substrate-free ZrO2 film 4 cation layers thick, cut parallel to the (001) plane of the tetragonal P42/nmc crystal, orientation given in the axes of a 3.6 × 3.6 × 5.2 Å cell, both faces clean by r2SCAN+rVV10 (remark: not checked against measurements; the k-mesh can miss a band edge) -> IP (average of both sides) 7.59 eV, Eea averaged over the two sides 3.66 eV, computed bandgap (counting any surface states) 3.9 eV
freestanding (010)-oriented Hf0.5Zr0.5O2 thin film 8 cation layers thick, cut from the ferroelectric orthorhombic Pca2_1 phase, spontaneous polarization along c, Hf/Zr/Hf/Zr plane sequence, bare slab by one-shot HSE06 on r2SCAN+rVV10 orbitals and geometries (remark: not checked against measurements; the k-mesh can miss a band edge) -> IP (average of both sides) 8.14 eV, Eea averaged over the two sides 2.79 eV, computed bandgap (counting any surface states) 5.3 eV
freestanding (101)-oriented HfO2 thin film 8 cation layers thick, cut from the ferroelectric orthorhombic Pca2_1 phase, c-axis polarization, 36 Å² cell, 2 H2O added to each surface, 1 H⁺ relocated from the positively poled to the negatively poled surface by r2SCAN+rVV10 (remark: not checked against measurements; sensitive to the arrangement of H; the k-mesh can miss a band edge) -> ionisation energy of the positively polarised face 6.75 eV, ionisation potential at the negatively polarised face 5.29 eV, electron affinity χ of the positively poled surface 2.24 eV, EA (negative polar face) 0.77 eV, computed bandgap (counting any surface states) 4.5 eV